DFT results

Formula	System	Method	Remark	Base-10 logarithm of the Arrhenius A factor for reaction from the adsorbed precursor state in s⁻¹ at 250 °C	log10 of the rate constant from the adsorbed state in s⁻¹ at 250 °C
a-Al2O3 slab with 7.2 surface OH per nm²	reaction InMe3 → InMe2* + Me* (InMe3 = trimethylindium), in-plane cell area 1.11 nm², pressure of the gas 10 Pa	transition-state theory on r2SCAN+rVV10	this method missed its lab check on sticking probabilities; includes a surface proton's move; one patch of a glass that a learned potential made; the slab has a lower form; with estimated vibrations	12.0	8.7